Simulation summary

the Wannier-Mott model (on r²SCAN's masses and permittivity) predicts that YOI (yttrium oxyiodide) [P4/nmm, no. 129] has an excitonic binding energy E_B from the Mott–Wannier model of 0.186 eV and a Wannier-Mott exciton radius of 8.6 Å. the Wannier-Mott model (on r²SCAN's masses and permittivity) gives LiAuI₂ [P4̄2m, no. 111] an excitonic binding energy E_B from the Mott–Wannier model of 0.154 eV and a Wannier-Mott exciton radius of 10.6 Å. the Wannier-Mott model (on r²SCAN's masses and permittivity) predicts that BaBe₂N₂ [I4/mcm, no. 140] has an excitonic binding energy E_B from the Mott–Wannier model of 0.176 eV and a Wannier-Mott exciton radius of 8.1 Å. the Wannier-Mott model (on r²SCAN's masses and permittivity) predicts that β-gallium(II) selenide [P6₃/mmc, no. 194] has an excitonic binding energy E_B from the Mott–Wannier model of 0.028 eV and a Wannier-Mott exciton radius of 37.6 Å. the Wannier-Mott model (on r²SCAN's masses and permittivity) gives Y₃CHSe₂ [P6₃/mmc, no. 194] an excitonic binding energy E_B from the Mott–Wannier model of 0.035 eV and a Wannier-Mott exciton radius of 20.6 Å.